Relaxed structures from a DFT study of Mg on In's site next to Ti on In's site in In2O3 (Ia-3)

They can include metastable forms and reference structures, such as a clean host or a free molecule. Learned potentials proposed many of the starting structures, and made any amorphous part.

A periodic cell (In62MgO96Ti), relaxed in HSE06:
160
Lattice="-10.1395 0 10.1395 -10.1395 0 -10.1395 0 -10.1395 -10.1395" pbc="T T T"
In -10.532 -10.086 -17.755
O -8.95 -9.025 -16.79
O -11.738 -8.929 -16.367
In -10.175 -7.611 -15.583
In -7.611 -9.791 -15.211
O -13.647 -8.941 -14.08
O -9.027 -8.571 -14.026
O -11.255 -6.643 -14.012
O -6.253 -9.024 -13.632
In -14.869 -10.137 -12.678
In -9.793 -10.137 -12.681
In -4.699 -10.118 -12.652
In -12.678 -7.597 -12.672
In -7.606 -7.603 -12.679
In -10.487 -5.072 -12.685
O -11.329 -9.022 -11.705
O -8.944 -6.186 -11.704
O -14.093 -8.572 -11.327
O -3.884 -8.604 -11.283
O -6.168 -6.646 -11.338
O -11.255 -3.493 -11.331
O -8.564 -8.946 -11.25
O -11.706 -6.252 -11.249
In -10.139 -7.602 -10.484
In -12.677 -9.795 -10.14
Ti -2.543 -9.778 -10.068
In -7.596 -5.418 -10.137
In -12.674 -4.712 -10.139
In -15.215 -7.604 -9.795
In -5.023 -7.588 -9.799
In -10.148 -2.519 -9.802
O -11.82 -1.091 -9.126
O -16.787 -8.947 -9.027
O -6.572 -8.942 -9.031
O -1.225 -8.615 -9.011
O -13.644 -6.252 -9.023
O -3.483 -6.318 -9.001
O -8.579 -3.874 -9.028
O -11.258 -8.57 -8.946
O -9.021 -6.639 -8.943
O -14.093 -3.492 -8.943
O -3.758 -9.213 -8.756
O -14.022 -9.022 -8.569
O -16.406 -6.186 -8.575
O -6.26 -6.191 -8.576
O -11.334 -3.9 -8.574
O -9.01 -1.111 -8.579
In -17.747 -7.601 -7.598
In -12.676 -7.601 -7.607
In -7.588 -7.606 -7.606
Mg -2.495 -7.574 -7.604
In -14.87 -5.068 -7.601
In -9.795 -5.063 -7.609
In -4.697 -5.118 -7.585
In -12.694 -2.514 -7.608
In -7.612 -2.537 -7.603
O -1.197 -6.204 -6.662
O -8.937 -9.023 -6.638
O -11.334 -6.173 -6.642
O -16.406 -3.955 -6.636
O -6.257 -3.962 -6.638
O -14.022 -1.105 -6.637
O -16.324 -8.575 -6.26
O -6.165 -8.593 -6.285
O -3.929 -6.674 -6.278
O -14.093 -6.636 -6.261
O -9.027 -3.503 -6.266
O -11.263 -1.561 -6.306
O -11.705 -8.941 -6.188
O -18.708 -6.267 -6.182
O -8.572 -6.266 -6.188
O -13.647 -3.872 -6.186
O -3.498 -3.874 -6.178
O -6.642 -1.196 -6.187
In -10.136 -7.603 -5.418
In -15.213 -2.531 -5.409
In -5.064 -2.542 -5.409
In -7.604 -9.803 -5.069
In -12.677 -5.415 -5.066
In -2.522 -5.444 -5.106
In -17.749 -4.73 -5.071
In -7.598 -4.726 -5.074
In -12.669 -0.309 -5.085
In -15.209 -7.604 -4.721
In -5.053 -7.595 -4.748
In -10.144 -2.528 -4.739
O -16.771 -6.262 -3.953
O -6.635 -6.265 -3.957
O -11.703 -3.878 -3.961
O -1.57 -3.875 -3.953
O -8.568 -1.195 -3.954
O -13.632 -8.942 -3.943
O -9.05 -8.584 -3.863
O -11.257 -6.651 -3.87
O -16.324 -3.504 -3.874
O -6.18 -3.5 -3.872
O -14.087 -1.559 -3.883
O -3.951 -1.556 -3.842
O -6.271 -9.018 -3.513
O -14.011 -6.193 -3.495
O -3.872 -6.171 -3.492
O -19.083 -3.956 -3.501
O -8.943 -3.953 -3.509
O -11.33 -1.114 -3.522
In -12.669 -7.616 -2.52
In -7.615 -7.603 -2.54
In -15.551 -5.069 -2.534
In -10.479 -5.07 -2.535
In -5.409 -5.064 -2.533
In -17.743 -2.533 -2.538
In -12.675 -2.537 -2.537
In -7.597 -2.536 -2.535
In -2.519 -2.51 -2.522
O -8.954 -6.195 -1.56
O -14.012 -3.961 -1.561
O -3.876 -3.899 -1.559
O -16.408 -1.109 -1.562
O -6.221 -1.116 -1.557
O -11.445 -9.136 -1.434
O -6.191 -6.638 -1.196
O -11.26 -3.515 -1.196
O -19.164 -1.567 -1.194
O -9.01 -1.565 -1.195
O -8.62 -8.944 -1.114
O -11.698 -6.282 -1.124
O -16.776 -3.876 -1.115
O -6.63 -3.875 -1.111
O -13.646 -1.196 -1.116
O -3.405 -1.079 -1.019
In -10.169 -7.616 -0.312
In -15.211 -2.54 -0.337
In -5.057 -2.513 -0.335
In -7.615 -5.416 -0.001
In -12.687 -4.761 0.018
In -17.761 -0.341 0.002
In -7.593 -0.339 0.001
In -10.143 -2.54 0.339
O -8.584 -3.884 1.119
O -11.709 -1.192 1.116
O -9.037 -6.651 1.199
O -14.103 -3.519 1.2
O -16.349 -1.564 1.193
O -6.195 -1.573 1.195
O -11.341 -3.95 1.558
O -8.944 -1.11 1.56
In -9.819 -5.082 2.545
In -12.68 -2.542 2.533
In -7.615 -2.541 2.537
In -15.561 -0.001 2.537
In -10.484 0 2.533
In -5.393 -0.012 2.511
O -14.022 -1.116 3.515
O -9.03 -3.505 3.876
O -11.259 -1.563 3.876
O -6.638 -1.2 3.949
In -12.676 -0.341 5.067
In -10.143 -2.54 5.413
O -8.582 -1.194 6.191
O -11.335 -1.101 6.635
In -9.824 -0.003 7.628

A periodic cell (In62MgO96Ti), relaxed in DD-r2SCAN (23.2% exact exchange):
160
Lattice="-10.079 0 10.079 -10.079 0 -10.079 0 -10.079 -10.079" pbc="T T T"
In -10.467 -10.028 -17.648
O -8.894 -8.975 -16.69
O -11.668 -8.876 -16.266
In -10.115 -7.567 -15.489
In -7.565 -9.734 -15.12
O -13.565 -8.887 -13.997
O -8.975 -8.52 -13.94
O -11.183 -6.605 -13.925
O -6.218 -8.974 -13.55
In -14.78 -10.077 -12.601
In -9.735 -10.077 -12.604
In -4.673 -10.059 -12.576
In -12.601 -7.553 -12.595
In -7.561 -7.558 -12.603
In -10.424 -5.043 -12.608
O -11.264 -8.972 -11.635
O -8.887 -6.146 -11.634
O -14.012 -8.521 -11.26
O -6.127 -6.61 -11.271
O -11.185 -3.473 -11.265
O -8.513 -8.891 -11.18
O -3.86 -8.555 -11.214
O -11.636 -6.218 -11.178
In -10.078 -7.558 -10.42
In -12.601 -9.738 -10.079
In -7.55 -5.385 -10.076
In -12.599 -4.686 -10.077
Ti -2.527 -9.718 -10.01
In -15.123 -7.559 -9.736
In -4.993 -7.544 -9.736
In -10.088 -2.504 -9.743
O -11.745 -1.091 -9.069
O -16.686 -8.891 -8.975
O -6.536 -8.887 -8.979
O -1.216 -8.566 -8.957
O -13.562 -6.218 -8.971
O -8.527 -3.849 -8.977
O -11.188 -8.519 -8.889
O -8.97 -6.6 -8.887
O -3.461 -6.281 -8.949
O -14.011 -3.473 -8.886
O -3.738 -9.152 -8.693
O -13.936 -8.971 -8.516
O -6.225 -6.151 -8.524
O -16.309 -6.147 -8.522
O -11.268 -3.881 -8.522
O -8.951 -1.102 -8.526
In -17.64 -7.556 -7.552
In -12.6 -7.557 -7.56
In -7.543 -7.561 -7.56
Mg -2.485 -7.533 -7.557
In -14.781 -5.039 -7.555
In -9.738 -5.033 -7.564
In -12.617 -2.5 -7.562
In -7.566 -2.522 -7.558
In -4.668 -5.088 -7.539
O -8.882 -8.972 -6.597
O -1.192 -6.166 -6.622
O -11.269 -6.134 -6.602
O -16.309 -3.935 -6.595
O -6.221 -3.942 -6.598
O -13.935 -1.098 -6.596
O -11.191 -1.553 -6.268
O -16.224 -8.525 -6.223
O -6.128 -8.542 -6.246
O -14.012 -6.597 -6.224
O -3.909 -6.635 -6.242
O -8.975 -3.482 -6.23
O -11.636 -8.886 -6.146
O -18.596 -6.233 -6.142
O -8.52 -6.231 -6.148
O -13.564 -3.848 -6.146
O -3.477 -3.85 -6.137
O -6.602 -1.192 -6.146
In -10.075 -7.558 -5.384
In -15.122 -2.517 -5.375
In -5.033 -2.527 -5.376
In -2.507 -5.413 -5.074
In -12.593 -0.308 -5.053
In -7.558 -9.746 -5.038
In -12.601 -5.382 -5.036
In -17.643 -4.703 -5.04
In -7.552 -4.699 -5.043
In -15.118 -7.56 -4.693
In -5.023 -7.551 -4.718
In -10.083 -2.514 -4.711
O -13.55 -8.887 -3.92
O -16.671 -6.228 -3.931
O -6.595 -6.23 -3.935
O -11.632 -3.853 -3.939
O -1.561 -3.852 -3.931
O -14.005 -1.551 -3.855
O -8.517 -1.191 -3.932
O -8.997 -8.533 -3.837
O -11.186 -6.612 -3.844
O -16.223 -3.484 -3.848
O -6.14 -3.479 -3.846
O -3.931 -1.548 -3.816
O -6.235 -8.968 -3.489
O -13.924 -6.155 -3.472
O -3.846 -6.133 -3.471
O -18.967 -3.935 -3.479
O -8.887 -3.933 -3.486
O -11.264 -1.105 -3.499
In -12.592 -7.571 -2.505
In -7.568 -7.559 -2.523
In -15.456 -5.04 -2.517
In -10.416 -5.04 -2.52
In -5.375 -5.034 -2.517
In -17.637 -2.519 -2.521
In -12.599 -2.522 -2.521
In -7.552 -2.521 -2.518
In -2.504 -2.497 -2.506
O -8.897 -6.155 -1.55
O -13.925 -3.941 -1.551
O -16.312 -1.101 -1.552
O -3.85 -3.881 -1.549
O -6.187 -1.107 -1.547
O -11.375 -9.084 -1.429
O -6.15 -6.598 -1.189
O -11.189 -3.494 -1.189
O -19.053 -1.558 -1.189
O -8.959 -1.556 -1.189
O -8.567 -8.89 -1.103
O -11.628 -6.248 -1.115
O -16.675 -3.852 -1.105
O -6.59 -3.849 -1.1
O -13.564 -1.192 -1.105
O -3.388 -1.079 -1.011
In -10.106 -7.57 -0.31
In -15.119 -2.526 -0.333
In -5.026 -2.499 -0.331
In -7.568 -5.383 0
In -12.61 -4.734 0.019
In -17.654 -0.339 0.003
In -7.548 -0.337 0.003
In -10.082 -2.525 0.337
O -8.532 -3.86 1.11
O -11.639 -1.188 1.108
O -8.985 -6.613 1.195
O -14.021 -3.498 1.196
O -16.247 -1.556 1.189
O -6.153 -1.564 1.191
O -11.274 -3.929 1.55
O -8.888 -1.101 1.552
In -9.761 -5.052 2.53
In -12.604 -2.528 2.519
In -7.568 -2.526 2.523
In -15.467 -0.002 2.522
In -10.42 -0.001 2.519
In -5.359 -0.01 2.5
O -13.935 -1.107 3.494
O -8.978 -3.485 3.852
O -11.189 -1.554 3.852
O -6.598 -1.194 3.93
In -12.6 -0.339 5.037
In -10.083 -2.526 5.381
O -8.53 -1.189 6.152
O -11.27 -1.094 6.596
In -9.764 -0.004 7.581

A periodic cell (In62MgO96Ti), relaxed in r2SCAN:
160
Lattice="-10.1569 0 10.1569 -10.1569 0 -10.1569 0 -10.1569 -10.1569" pbc="T T T"
In -10.548 -10.104 -17.785
O -8.964 -9.043 -16.819
O -11.765 -8.943 -16.398
In -10.194 -7.627 -15.611
In -7.623 -9.809 -15.237
O -13.668 -8.956 -14.104
O -9.044 -8.585 -14.049
O -11.271 -6.657 -14.036
O -6.265 -9.042 -13.654
In -14.894 -10.155 -12.699
In -9.809 -10.155 -12.701
In -4.708 -10.136 -12.672
In -12.699 -7.611 -12.693
In -7.619 -7.616 -12.701
In -10.505 -5.082 -12.706
O -11.35 -9.039 -11.726
O -8.958 -6.195 -11.726
O -6.177 -6.66 -11.357
O -11.273 -3.499 -11.351
O -8.577 -8.961 -11.267
O -14.119 -8.585 -11.347
O -3.892 -8.62 -11.3
O -11.727 -6.265 -11.267
In -10.155 -7.616 -10.502
In -12.698 -9.812 -10.157
In -7.608 -5.428 -10.154
In -12.696 -4.722 -10.155
Ti -2.545 -9.793 -10.085
In -15.24 -7.617 -9.811
In -5.03 -7.6 -9.812
In -10.166 -2.524 -9.817
O -11.839 -1.099 -9.138
O -16.817 -8.961 -9.043
O -6.585 -8.956 -9.048
O -11.276 -8.583 -8.96
O -1.224 -8.625 -9.022
O -9.036 -6.653 -8.957
O -13.665 -6.264 -9.039
O -3.481 -6.331 -9.013
O -8.592 -3.88 -9.045
O -14.117 -3.498 -8.956
O -3.762 -9.215 -8.755
O -14.045 -9.039 -8.581
O -16.434 -6.196 -8.587
O -6.27 -6.2 -8.589
O -11.354 -3.911 -8.586
O -9.023 -1.112 -8.59
In -17.777 -7.614 -7.609
In -12.697 -7.615 -7.618
In -7.601 -7.62 -7.619
Mg -2.505 -7.597 -7.62
In -14.895 -5.077 -7.613
In -9.812 -5.073 -7.622
In -4.703 -5.129 -7.596
In -12.714 -2.52 -7.62
In -7.625 -2.542 -7.616
O -11.354 -6.183 -6.653
O -1.204 -6.221 -6.681
O -6.268 -3.971 -6.651
O -8.952 -9.04 -6.65
O -16.434 -3.964 -6.647
O -14.044 -1.107 -6.649
O -16.351 -8.589 -6.27
O -6.176 -8.607 -6.294
O -3.932 -6.695 -6.294
O -14.119 -6.65 -6.271
O -9.043 -3.509 -6.277
O -11.279 -1.565 -6.315
O -11.727 -8.956 -6.196
O -18.74 -6.28 -6.19
O -8.584 -6.278 -6.197
O -13.667 -3.878 -6.194
O -3.502 -3.883 -6.186
O -6.654 -1.2 -6.195
In -10.153 -7.617 -5.427
In -15.239 -2.536 -5.418
In -5.073 -2.547 -5.418
In -7.616 -9.82 -5.077
In -2.524 -5.457 -5.116
In -12.699 -5.425 -5.073
In -17.779 -4.738 -5.079
In -7.61 -4.735 -5.082
In -12.689 -0.311 -5.093
In -5.061 -7.608 -4.755
In -15.235 -7.618 -4.728
In -10.161 -2.534 -4.746
O -16.801 -6.274 -3.961
O -6.648 -6.277 -3.964
O -11.724 -3.884 -3.967
O -1.576 -3.883 -3.961
O -8.581 -1.199 -3.961
O -13.653 -8.957 -3.949
O -9.066 -8.598 -3.868
O -11.275 -6.665 -3.874
O -16.351 -3.509 -3.879
O -6.189 -3.505 -3.877
O -14.111 -1.563 -3.888
O -3.96 -1.561 -3.848
O -6.282 -9.035 -3.516
O -14.034 -6.204 -3.497
O -3.876 -6.181 -3.499
O -19.115 -3.964 -3.504
O -8.957 -3.962 -3.512
O -11.35 -1.115 -3.525
In -12.69 -7.63 -2.522
In -7.627 -7.617 -2.543
In -15.577 -5.079 -2.537
In -10.497 -5.079 -2.538
In -5.417 -5.074 -2.536
In -17.773 -2.537 -2.541
In -12.696 -2.542 -2.54
In -7.61 -2.541 -2.537
In -2.524 -2.516 -2.525
O -8.969 -6.205 -1.562
O -14.035 -3.969 -1.565
O -3.881 -3.91 -1.563
O -16.437 -1.11 -1.565
O -6.233 -1.117 -1.561
O -11.465 -9.154 -1.436
O -6.2 -6.651 -1.197
O -11.278 -3.52 -1.196
O -19.199 -1.572 -1.196
O -9.026 -1.57 -1.197
O -8.632 -8.96 -1.114
O -11.719 -6.294 -1.124
O -16.806 -3.882 -1.115
O -6.642 -3.88 -1.109
O -13.668 -1.199 -1.116
O -3.41 -1.086 -1.019
In -10.185 -7.629 -0.311
In -15.236 -2.545 -0.337
In -5.064 -2.518 -0.335
In -7.627 -5.425 0.001
In -12.709 -4.77 0.02
In -17.792 -0.342 0.003
In -7.606 -0.34 0.002
In -10.16 -2.544 0.341
O -8.597 -3.891 1.121
O -11.73 -1.196 1.118
O -9.052 -6.664 1.204
O -14.129 -3.525 1.205
O -16.375 -1.569 1.197
O -6.202 -1.577 1.199
O -11.361 -3.958 1.564
O -8.958 -1.111 1.565
In -12.702 -2.547 2.538
In -7.627 -2.545 2.542
In -15.588 -0.002 2.542
In -10.502 -0.001 2.539
In -5.4 -0.01 2.517
In -9.837 -5.092 2.55
O -14.045 -1.118 3.519
O -9.047 -3.51 3.883
O -11.278 -1.568 3.883
O -6.649 -1.201 3.957
In -12.698 -0.342 5.076
In -10.161 -2.545 5.424
O -8.596 -1.196 6.202
O -11.356 -1.103 6.649
In -9.84 -0.003 7.641
